Calculated properties

MFM capacitor at 0 V (ferroelectric: Pca21 Hf₀.₅Zr₀.₅O₂ (111), both electrodes: Ir (111)), 6 cation planes thick, ordered alloy, fcc Ir strained to fit the film, abrupt single-domain model, polarization counted from cubic fluorite, with 1/2 O added for each outermost cation at its top interface, at the top electrode | TASK on r2SCAN+rVV10 geometries (remark: the same calculation in r2SCAN+rVV10 missed its lab check; includes any change in the interface's bonding) | Φn(P away from electrode) − Φn(P toward electrode): 0.32 eV
4H-SiC (P6₃mc, #186), complex formed by Ti on the Si site and a H interstitial defect, 4H polytype, charge 0, spin 1/2, on the quasi-cubic site of Si, about Cs symmetry, nucleus: Ti with 1 H at 1.78 Å and 5 C at 1.98 to 2.55 Å, part of the defect and with the most spin | DD-PBE0 on HSE06 geometries (remark: not checked against measurements; this charge is never the stable one) | CQ(⁴⁷Ti): 59.5 MHz
hydroxylated α-cristobalite SiO₂(101) (single silanols, 4.9 OH/nm²), band of the O-H stretch of hydrogen-bonded OH bonded to Si (one mode per cell) at the reacting site after the step O-Hf(C5H5)(OH)2* + H2O → O-Hf(OH)3* + CpH (earlier: HfCp(NMe2)3 binds at O-H and loses NMe2 as HNMe2, then H2O replaces the grafted group's NMe2 with OH, releasing HNMe2 (twice)), 1.6 nm² surface cell | r2SCAN+rVV10 (remark: such values missed their lab check in r2SCAN+rVV10; the product may have lower forms; rough for a hydrogen-bonded group) | band position with Morse anharmonic correction: 2842 1/cm
Sb on Ta's site in amorphous Ru37Ta37N26, mean over sites | PBEsol on r2SCAN geometries (remark: not checked against measurements; a learned potential made the glass; some hops differ from the host atom's; some hops end in hardly any well; only 2 sites gave a value; sites were chosen for an easy hop of the host's atom) | vacancy-assisted diffusion activation energy measured from the Ta self-diffusion value (difference of migration barriers, less the binding to the vacancy): -1.18 eV
initially bare hexagonal La₂O₃(0001) surface with 2 F in place of each of 5.8 O per nm², reaction O(surface) + F2(g) → 2 F(surface) + 1/2 O2(g), 1.20 nm² supercell | HSE06//r2SCAN+rVV10 (remark: not checked against measurements; a rebuilt layer, which a real surface needn't reach; the slab may be too thin) | mean energy change of the reaction on going from zero to this coverage: -6.50 eV
rutile SnO₂, vanadium diffusing interstitially, path: the lowest for long-range travel along one line, charge +3 | HSE06 (remark: the supercell may bias an open shell's anisotropy; not checked against measurements) | lowest eigenvalue of the saddle-point elastic dipole tensor relative to the orientation-averaged ground state (positive for lattice expansion): 2.7 eV | intermediate principal value of the saddle-point elastic dipole tensor relative to the orientation-averaged ground state (positive = expansive): 3.6 eV | highest principal value of the activation elastic dipole tensor (saddle point minus orientation-averaged ground state, positive for expansion): 3.6 eV
zircon-type ZrSiO₄, complex formed by F on the O site and a missing Si atom, charge 0, spin 1/2, about Cs symmetry, nucleus: Si with 4 O at 1.62 to 1.64 Å, 4.33 Å from the atom with the most spin, mean of 2 alike | DD-PBE0 on HSE06 geometries | Voronoi spin population of the atom: 0.000 electrons
5-cation-layer unsupported (011) slab of polar Pmn2_1 HfO₂, indexed on a 3.4 × 5.1 × 3.8 Å cell, at -1.5% biaxial strain, bare, faces named by its polarization as cut | r2SCAN+rVV10 (remark: not checked against measurements; the film left that phase as it relaxed, and what it became depends on the search) | mean d(M–O_2c) at the P⁺ surface: 1.97 Å | average Bader charge on O atoms bonded to 2 cations at the positively polarized surface: -1.22 e | mean d(M–O_3c) at the P⁺ surface: 2.12 Å | average Bader charge on O atoms bonded to 3 cations at the positively polarized surface: -1.33 e | mean d(M–O_4c) at the P⁺ surface: 2.18 Å | average Bader charge on O atoms bonded to 4 cations at the positively polarized surface: -1.35 e
amorphous indium gallium oxide with an atomic In:Ga ratio of 2:1, O atom (bonded to 2 In and 1 Ga at 1.87 to 2.13 Å), melt-quench model no. 6, without defects | r2SCAN (remark: such values missed their lab check; a learned potential made the glass) | ¹⁷O quadrupolar coupling constant C_Q: 4.90 MHz | quadrupolar asymmetry parameter ηQ: 0.26
bare MgO(100), Si atom (bonded to 2 N and 2 C) of intact adsorbed SiMe2(NMe2)2, coverage 0.71 per nm² | r2SCAN ΔSCF on r2SCAN+rVV10 geometries (remark: its lab check passed, but had no case like this) | Si 2p3/2 binding energy (referenced to the vacuum level of the adsorbate-free surface, calibrated to one measured line): 106.26 eV
HfZrO₄ (Pc, #7), complex formed by N on the O site and Si on the Hf site, polar o-phase, (001) planes stacked Hf/Zr/Hf/Zr, q = 0, spin state S = 1/2, O site with a first shell of 2 Hf + 1 Zr at d_avg = 2.11 Å, local symmetry ~C1 | HSE06 (remark: this charge is never the stable one) | net unpaired spin on all hafnium atoms combined: 0.00 electrons | net unpaired spin on all nitrogen atoms combined: 0.85 electrons | net unpaired spin on all oxygen atoms combined: 0.17 electrons | net unpaired spin on all silicon atoms combined: -0.01 electrons | net unpaired spin on all zirconium atoms combined: -0.01 electrons
CuAu-I ordered InGaAs₂, Cu on the Ga site, overall spin moment 1 μB when the defect charge is -1, 0 μB when it is -2 | HISS (remark: such values missed their lab check) | spectral width of the emission at T = 0 K (e⁻ capture, initial q = -1): 0.10 eV | full width at half maximum of the emission band at 0 K for hole capture at charge -2: 0.09 eV
amorphous oxide with a metal composition of In:Ga:Zn = 1:3:2, O atom (bonded to 1 In and 2 Zn; 2.23 Å from the defect) at interstitial H (charge -1; as a hydroxyl; nearest metals Ga at 2.4 Å, Ga at 2.7 Å, Ga at 2.7 Å, Zn at 2.7 Å and Zn at 2.7 Å) | HSE06 on r2SCAN geometries (remark: such values missed their lab check; a learned potential made the glass; metals trap two of the electrons, and in HSE06 such forms are almost never as stable as charge +1; includes a lasting rearrangement of the glass) | ¹⁷O quadrupolar coupling constant C_Q: -2.30 MHz
GaN, complex formed by Ca on the Ga site and Si on the Ga site, charge state 0, C1 symmetry | PBEsol at r2SCAN's lattice | ⟨d(Si–N)⟩ over 2 N neighbors of the defect Si: 1.755 Å
RuAl (Pm-3m), dissolved Sc, rich limits set by the pure elements or spontaneous vacancies, ignoring other compounds | optB86b-vdW on r2SCAN geometries (remark: the same calculation in r2SCAN missed its lab check; this route is in doubt) | activation energy for Ru-vacancy-mediated diffusion at equilibrium under Ru-rich conditions, referenced to the most stable site: 5.00 eV | equilibrium activation energy for diffusion by the Al vacancy mechanism, relative to its most stable site (Ru-rich limit): 5.43 eV | equilibrium activation energy for diffusion by the Ru vacancy mechanism, relative to its most stable site (Al-rich limit): 2.45 eV | activation energy for Al-vacancy-mediated diffusion at equilibrium under Al-rich conditions, referenced to the most stable site: 7.91 eV
gaseous Nb(iPr)Cl4, name: tetrachloro(isopropyl)niobium | binary-encounter-Bethe (BEB) theory on G0W0 levels//ωB97X-D3(BJ) (remark: not checked against measurements) | total electron impact ionisation cross-section at 100 eV: 26.2 Å² | total electron impact ionisation cross-section at 200 eV: 20.3 Å² | total electron impact ionisation cross-section at 500 eV: 11.7 Å² | total electron impact ionisation cross-section at 1000 eV: 7.03 Å²
F-43m phase of BAs with S-for-As substitution at 3.12% of the As positions (doping level 1.1×10²¹ cm⁻³), periodic dopants in the neutral charge state, lattice vectors of the r2SCAN-relaxed undoped host, spin-orbit effects omitted | r2SCAN (remark: not checked against measurements) | EF − EC (undoped host with the same number of electrons in jellium): 0.301 eV
single Al atom adsorbed on Os(0001) | transition-state theory on PBEsol with r2SCAN+rVV10's prefactor (remark: the same calculation in r2SCAN+rVV10 missed its lab check on barriers) | hop frequency per pathway in the easiest direction at 25 °C: 3e+08 s⁻¹ | hop frequency per pathway in the easiest direction at 100 °C: 2.1e+09 s⁻¹ | hop frequency per pathway in the easiest direction at 250 °C: 1.9e+10 s⁻¹ | hop frequency per pathway in the easiest direction at 400 °C: 6.2e+10 s⁻¹
bilayer of boron phosphide on WSSe (S-W-Se from the bottom) in AbA Ca stacking, anion positions in capital letters, lowest plane first, strained to remove the lattice mismatch | optB86b-vdW (remark: not checked against measurements; sensitive to the choice of valence shells) | total energy relative to AbA Bc stacking: 46.38 meV per unit cell | perpendicular distance between facing atomic planes of neighbouring layers: 3.667 Å
decomposition of MoF₆* to MoF₅* + F* over silicon-terminated tetragonal MoSi₂(112) with preadsorbed molybdenum (19.4 atoms/nm²), supercell area of 1.24 nm² | rev-vdW-DF2 (remark: this method missed its lab check on clean surfaces' barriers; further bonds break past the saddle) | ETS relative to the gas-phase reactant: -5.41 eV
Ti (P63/mmc), free-standing 1.78 nm thick (10-10) film, 14 atomic layers, both faces Ti-terminated and cut 0.85 Å above the next layer, 300 K, current along [1-210], by projection on atomic spheres | r2SCAN (remark: magnetic here, unlike the bulk, perhaps spuriously; functionals differ widely on its moments; the density wasn't fully converged; its bands differ slightly from the self-consistent ones) | layer-resolved ballistic conductance fraction (layer 7 from the top): 6.6 % | layer-resolved ballistic conductance fraction (layer 8 from the top): 6.6 % | layer-resolved ballistic conductance fraction (layer 9 from the top): 6.2 % | layer-resolved ballistic conductance fraction (layer 10 from the top): 6.3 % | layer-resolved ballistic conductance fraction (layer 11 from the top): 5.8 % | layer-resolved ballistic conductance fraction (layer 12 from the top): 5.8 %
amorphous oxide with a metal composition of In:Ga:Zn = 10:1:1, O atom (bonded to 1 In and 3 Zn; 3.45 Å from the defect) at an O vacancy (charge 0; the missing O was bonded to 3 In and 1 Zn; nearest metals In at 2.1 Å, In at 2.1 Å, Zn at 2.6 Å, In at 2.9 Å and Zn at 3.7 Å) | LAK on r2SCAN geometries (remark: such values missed their lab check; a learned potential made the glass) | ¹⁷O quadrupolar coupling constant C_Q: -2.19 MHz
clean (1̄11)-oriented monoclinic ZrO₂ surface, surface Zr atom (bonded to 6 O, and to O of the adsorbate; 1.4 Å below the adsorbate-free surface's top heavy atom; one of 3 alike) beside intact adsorbed dicobalt hexacarbonyl tert-butylacetylene, at a coverage of 0.75/nm² | r2SCAN on r2SCAN+rVV10 geometries (remark: at best metastable, as a reacted form is lower; less sure, as electrons probably drifted into a level that the hole pulls down) | Bader charge of Zr with the core hole (hole charge included): 2.69 e
amorphous Ga-Zn oxide (Ga:Zn = 1:1), O atom (bonded to 1 Ga and 3 Zn; 2.84 Å from the defect) at an O vacancy (charge 0; the missing O was bonded to 1 Ga and 2 Zn; nearest metals Ga at 1.5 Å, Zn at 1.8 Å, Zn at 2.1 Å, Ga at 2.8 Å and Ga at 3.3 Å) | HSE06 on r2SCAN geometries (remark: such values missed their lab check; a learned potential made the glass) | ¹⁷O quadrupolar coupling constant C_Q: 3.46 MHz
Si, complex formed by a substitutional Te dopant and an O interstitial defect, charge +1, spin 1/2, about Cs symmetry, nucleus: Si with 4 Si at 2.35 to 2.36 Å, 3.63 Å from the atom with the most spin, mean of 2 alike | HSE06 (remark: probably depends on the cell's size) | Voronoi spin population of the atom: 0.012 electrons | s-orbital spin population in the atom's PAW sphere: 0.002 electrons | local p-channel spin population (PAW-sphere projection): 0.001 electrons | d contribution to the site's PAW-sphere spin magnetisation: 0.001 electrons
amorphous indium zinc oxide with an atomic In:Zn ratio of 1:5, O atom (bonded to 2 In and 2 Zn; 2.97 Å from the defect) at an O vacancy (charge +2; the missing O was bonded to 4 Zn; nearest metals Zn at 2.2 Å, Zn at 2.2 Å, Zn at 2.3 Å, Zn at 2.6 Å and In at 2.9 Å) | r2SCAN (remark: not checked against measurements; a learned potential made the glass; without the cell's charged background, about 0.2 eV higher per unit of positive charge; with the core hole its sign may differ) | initial-state oxygen 1s core-electron binding energy minus its mean value in the film without defects: 0.69 eV | ΔEB(O 1s, initial state) with respect to the same site in the defect-free cell: 0.12 eV
O vacancy with 2 added F atoms near the amorphous HfO₂/amorphous InGa₃Zn₂O₈ interface, d_int = 1.0 Å (in a-HfO₂, from interface #1) | r2SCAN (remark: one site in one model; one charge is only metastable; the glass itself may hold the carrier; involves a charge at which the stack's own anions bond to each other; the same calculation in HSE06 missed its lab check) | (+2/0) charge transition level above the VBM of amorphous InGa₃Zn₂O₈: 0.12 eV
V_Si–H complex near the interface of Si₄O₅N₂ on Si(001), 1.0 Å on the silicon side of interface no. 1 | HSE06 (remark: one site in one model; its rebonding leaves an atom further out short of a bond; the passivant doesn't stay bonded at the defect; not checked against measurements) | energy required to remove the H atom to a free neutral atom at fixed defect charge +2: 2.22 eV
amorphous oxide with a metal composition of In:Ga:Zn = 3:1:2, In atom (neighbours O at 2.14, 2.23, 2.24, 2.24 and 2.42 Å; H at 1.81 Å; nearest metal Zn at 3.01 Å; 1.8 Å from the defect) at an O vacancy with one H 2.1 Å away (charge -1; as H on metal; the missing O was bonded to 3 In; the metals nearest to the vacant site are In at 1.8 Å, In at 2.1 Å, In at 2.5 Å, In at 3.7 Å and In at 3.7 Å) | r2SCAN ΔSCF (remark: not checked against measurements; a learned potential made the glass; the structure isn't a minimum in HSE06; it may ionize in a larger cell; metals trap two of the electrons, and in HSE06 such forms are almost never as stable as charge +1; without the cell's charged background, about 0.2 eV higher per unit of positive charge) | In 3d chemical shift in binding energy, referenced to the average of all In sites in the defect-free film: -0.11 eV
initially clean rutile GeO₂(110) with 3.7 O atoms per nm² each replaced by 2 F atoms, 1.07 nm² supercell | r2SCAN+rVV10 (remark: sensitive to the slab's thickness) | mean Bader charge of added F bonded to 1 Ge: -0.71 e | r(F-Ge), average bond length for added F atoms bonded to 1 Ge: 1.727 Å
O vacancy near the interface of SiO₂ on polar Al₀.₂₅Ga₀.₇₅N surfaces, N-face (0001̄) Al₀.₂₅Ga₀.₇₅N/a-SiO₂ interface 2, site 4.7 Å into the SiO₂, bonded to 2 Si | HSE06 (remark: one site in one model; its rebonding leaves an atom further out short of a bond; this method missed its lab check; includes rebonding) | 1D configuration coordinate offset ΔQ, charge states +2/0: 13.5 amu^½ Å
reaction NbH3Cp2(g) + 2 SiH3N(CH3)2(g) → NbSi2(s) + 2 CpH(g) + 2 CH3NCH2(g) + 9/2 H2(g) | ωB97M(2) with measured sublimation enthalpies and rev-vdW-DF2's formation energy of the solid (remark: the same calculation in ωB97M-V missed its lab check) | reaction enthalpy at 298 K: 2.06 eV